First-principles data

ZnInGaO4 (R3m), Ca on In's site / DD-RSH-CAM (remark: a lower state may be missing; this method missed its lab check on levels) / ZPL of the conduction-band-to-defect transition (initial charge state 0) 2.85 eV / relaxation energy for electron capture in charge state 0 1.30 eV / mean energy of the phonons coupled to electron capture by a center of charge 0 43 meV / lower bound on the Huang–Rhys factor S for electron capture in charge state 0 30.4 / classical barrier for nonradiative electron capture in the 0 charge state 0.46 eV / PL peak position for radiative electron capture by the 0 charge state 1.55 eV